interstitial H in amorphous InGaZnO4, mean over sites
functional: HSE06
remark: a learned potential made the glass; not checked against measurements; the RPA puts such levels lower in energy; some of its traps are shallow in r2SCAN, and may ionise in a larger cell
trap depth Ec − Et (+/−): -0.70 eV
trap depth below EC of the (+1/-1) level, after any downhill migration hop in each charge state: -0.71 eV